First-principles data

crystal  method  ΔH$_f$ [eV/atom]  measured
B2 caesium bromide  WC  -2.13  formation enthalpy = -395 kJ/mol, or -2.05 eV/atom (298 K)